crystal  space group  system  theory  result
Hf2CN  R-3m, No. 166  -  GGA-PBEsol  density 13.43 g/cm³; energy above competing phases 10 meV/atom; states at Fermi level 0.23 per eV per atom
BiSn8Zn7As16  P1, No. 1  -  HSEsol  density 5.73 g/cm³
Y2Pt4Ga3  Cmce  (021) surface  RPBE  adsorption energy of OOH by RPBE 2.65 eV
HgBeTe2  I-42d  (102) surface  r2SCAN+rVV10  surface energy 0.39 J/m²
Ba2O  R-3m, No. 166  -  r2SCAN+rVV10  density 4.96 g/cm³; energy above competing phases 138 meV/atom; cohesive energy 4.18 eV/atom; states at Fermi level 0.64 per eV per atom
Ti2ZrC3  P-3m1, No. 164  neutral Vac_C defect, C-rich limit  r²SCAN  formation energy 0.62 eV
GaHoO3  Pnma, No. 62  (121) slab  GGA-PBEsol  surface energy 1.38 J/m²
Y4Ni3Bi8  P-4m2  -  r2SCAN+rVV10  mean energy of a set of vacancies 0.47 eV